When the reaction PhPO3H2 → C6H6O3P* + H* (by O-H scission; PhPO3H2 = phenylphosphonic acid) on bare Cu(111) (0.88 nm² cell) is calculated with r2SCAN+rVV10 (remark: this method missed its lab check on barriers), the activation barrier (from the adsorbed state) is 0.50 eV and the transition-state energy (relative to the separated reactants) is -0.93 eV.
We ran a collision-limit estimate on CCSD(T)//PBE0-D3(BJ) on the gas-phase reaction [La(SiH3)3]2 → 2 La(SiH3)3 (remark: not checked against measurements; a species has a lower, rearranged form) and found that its log10 of an upper bound on the high-pressure rate constant in s⁻¹ (200 °C) is -12.4, its log10 of an upper bound on the high-pressure rate constant in s⁻¹ (300 °C) is -6.0 and its log10 of an upper bound on the high-pressure rate constant in s⁻¹ (400 °C) is -1.6.